bare zinc-blende ZnS(110), surface Zn atom (bonded to 3 S, and to O of the adsorbate; 0.3 Å below the adsorbate-free surface's top heavy atom) beside intact adsorbed acetylacetone (enol), surface concentration Γ = 0.82 nm⁻²; r2SCAN+rVV10; Zn-S bond length (min) 2.29 Å; d_max(Zn–S) 2.31 Å; Zn–O bond length to the adsorbate 2.13 Å